Within PBEsol+DMFT, Sr2RuAlO6 [Fm-3m] (remark: not the ground state) is found to have a largest lasting magnetic moment of any d shell in the paramagnetic regime of 2.290 Bohr magnetons and a largest instantaneous d-shell moment m_inst of 2.614 Bohr magnetons.

V₂Sn [I4/mmm, #139] (-1% biaxial strain in the (100) plane) was studied in PBEsol+DMFT, where its largest lasting magnetic moment of any d shell in the paramagnetic regime equals 0.252 Bohr magnetons, its largest instantaneous d-shell moment m_inst equals 1.923 Bohr magnetons and its effective mass enhancement equals 1.354.

MnPtNi₄ [P2/m, #10] was studied in PBEsol+DMFT, where its largest lasting magnetic moment of any d shell in the paramagnetic regime equals 3.688 Bohr magnetons and its largest instantaneous d-shell moment m_inst equals 3.827 Bohr magnetons.

θ-MnN [I4/mmm] (+3% uniaxial strain along [110], other dimensions held) was studied in PBEsol+DMFT, where its largest lasting magnetic moment of any d shell in the paramagnetic regime equals 3.769 Bohr magnetons and its largest instantaneous d-shell moment m_inst equals 3.936 Bohr magnetons.

Within PBEsol+DMFT, Nb2Au [I4/mcm] is found to have a largest lasting magnetic moment of any d shell in the paramagnetic regime of 0.111 Bohr magnetons, a largest instantaneous d-shell moment m_inst of 1.773 Bohr magnetons and an effective mass enhancement of 1.137.

Within PBEsol+DMFT, Y₃Fe₂In [P4/mmm, #123] is found to have a largest lasting magnetic moment of any d shell in the paramagnetic regime of 1.371 Bohr magnetons, a largest instantaneous d-shell moment m_inst of 2.113 Bohr magnetons and an effective mass enhancement of 2.468.

Within PBEsol+DMFT, NiTa₂S₂O₄ [Cm, #8] is found to have a largest lasting magnetic moment of any d shell in the paramagnetic regime of 1.873 Bohr magnetons and a largest instantaneous d-shell moment m_inst of 1.914 Bohr magnetons.

Within PBEsol+DMFT, HfMoS₃Te [P3m1, #156] is found to have a largest lasting magnetic moment of any d shell in the paramagnetic regime of 0.101 Bohr magnetons, a largest instantaneous d-shell moment m_inst of 1.751 Bohr magnetons and an effective mass enhancement of 1.024.

CdRh₂In [Fm3̄m, #225] was studied in PBEsol+DMFT, where its largest lasting magnetic moment of any d shell in the paramagnetic regime equals 0.053 Bohr magnetons, its largest instantaneous d-shell moment m_inst equals 1.116 Bohr magnetons and its effective mass enhancement equals 1.175.

BaCo₂SbAs [I4mm, #107] was studied in PBEsol+DMFT, where its largest lasting magnetic moment of any d shell in the paramagnetic regime equals 0.261 Bohr magnetons, its largest instantaneous d-shell moment m_inst equals 1.439 Bohr magnetons and its effective mass enhancement equals 1.394.

W₂MoS₅Te [P3m1, #156] was studied in PBEsol+DMFT, where its largest lasting magnetic moment of any d shell in the paramagnetic regime equals 0.064 Bohr magnetons and its largest instantaneous d-shell moment m_inst equals 1.744 Bohr magnetons.

RuIr2Cu [P4/mmm] was studied in PBEsol+DMFT, where its largest lasting magnetic moment of any d shell in the paramagnetic regime equals 0.146 Bohr magnetons, its largest instantaneous d-shell moment m_inst equals 1.587 Bohr magnetons and its effective mass enhancement equals 1.076.

Mn3Rh [Pm-3m] was studied in PBEsol+DMFT, where its largest lasting magnetic moment of any d shell in the paramagnetic regime equals 1.185 Bohr magnetons, its largest instantaneous d-shell moment m_inst equals 2.383 Bohr magnetons and its effective mass enhancement equals 2.571.

Within PBEsol+DMFT, ScRuZn₂ [I4/mmm, #139] is found to have a largest lasting magnetic moment of any d shell in the paramagnetic regime of 0.083 Bohr magnetons, a largest instantaneous d-shell moment m_inst of 1.392 Bohr magnetons and an effective mass enhancement of 1.095.

MoMnIrSi [Imm2, #44] was studied in PBEsol+DMFT, where its largest lasting magnetic moment of any d shell in the paramagnetic regime equals 2.693 Bohr magnetons and its largest instantaneous d-shell moment m_inst equals 3.029 Bohr magnetons.

ScMoSnN [P6₃mc, #186] was studied in PBEsol+DMFT, where its largest lasting magnetic moment of any d shell in the paramagnetic regime equals 0.115 Bohr magnetons, its largest instantaneous d-shell moment m_inst equals 1.740 Bohr magnetons and its effective mass enhancement equals 1.101.

AuPd₂ [Fm3̄m, #225] was studied in PBEsol+DMFT, where its largest lasting magnetic moment of any d shell in the paramagnetic regime equals 0.110 Bohr magnetons, its largest instantaneous d-shell moment m_inst equals 0.692 Bohr magnetons and its effective mass enhancement equals 1.170.

Within PBEsol+DMFT, inverse Heusler Fe₂CoSi is found to have a largest lasting magnetic moment of any d shell in the paramagnetic regime of 2.435 Bohr magnetons and a largest instantaneous d-shell moment m_inst of 2.671 Bohr magnetons.

Cs₂TlVSe₄ [I4̄2m, #121] (at 2 GPa) was studied in PBEsol+DMFT, where its largest lasting magnetic moment of any d shell in the paramagnetic regime equals 0.000 Bohr magnetons and its largest instantaneous d-shell moment m_inst equals 1.755 Bohr magnetons.

MgCo₂Al₃ [P4/mmm, #123] was studied in PBEsol+DMFT, where its largest lasting magnetic moment of any d shell in the paramagnetic regime equals 0.146 Bohr magnetons, its largest instantaneous d-shell moment m_inst equals 1.318 Bohr magnetons and its effective mass enhancement equals 1.268.

Nb2Rh2BiSb [P-4m2] was studied in PBEsol+DMFT, where its largest lasting magnetic moment of any d shell in the paramagnetic regime equals 0.672 Bohr magnetons, its largest instantaneous d-shell moment m_inst equals 1.884 Bohr magnetons and its effective mass enhancement equals 1.291.

L12 TaCo₃ [Pm3̄m, #221] was studied in PBEsol+DMFT, where its largest lasting magnetic moment of any d shell in the paramagnetic regime equals 0.201 Bohr magnetons, its largest instantaneous d-shell moment m_inst equals 1.439 Bohr magnetons and its effective mass enhancement equals 1.469.

Within PBEsol+DMFT, VPb₂I₆ [C2/m, #12] is found to have a largest lasting magnetic moment of any d shell in the paramagnetic regime of 3.011 Bohr magnetons and a largest instantaneous d-shell moment m_inst of 3.091 Bohr magnetons.

ZrRhPdAu [Pmmm] was studied in PBEsol+DMFT, where its largest lasting magnetic moment of any d shell in the paramagnetic regime equals 0.003 Bohr magnetons, its largest instantaneous d-shell moment m_inst equals 1.175 Bohr magnetons and its effective mass enhancement equals 1.016.